We ran r²SCAN on Ni3PdAl4 (P4/mmm, tetragonal) and found that its avg. Bader charge (Ni) is -1.70 e, its avg. Bader charge (Pd) is -2.25 e and its avg. Bader charge (Al) is 1.83 e.

We ran r²SCAN on CoAuSe4 (P2/m, monoclinic) and found that its interband transition threshold is 0.77 eV, its fraction of incident sunlight absorbed by an opaque specimen is 52 %, its fraction of daylight transmitted by a 10-nm-thick film is 24 %, its spectral extent of optical hyperbolicity is 0.00 eV and its interband ε2 averaged over 800–2500 nm is 9.7.

We ran r²SCAN on CrAl3 (Pm-3m, cubic) and found that its chromium 3d occupation number per atom is 5.3, its centre of gravity of the occupied Cr 3d states with respect to the Fermi energy is -2.17 eV, its aluminum 3p occupation number per atom is 2.2 and its centre of gravity of the occupied Al 3p states with respect to the Fermi energy is -4.33 eV.

We ran r²SCAN on Mg6Pd2Ag (P-3m1) and found that its G-modulus is 25.0 GPa, its Young's modulus is 66.7 GPa, its Poisson's ratio ν is 0.34, its calculated density is 4.79 g/cm3, its K is 67.9 GPa and its universal anisotropy is 3.7.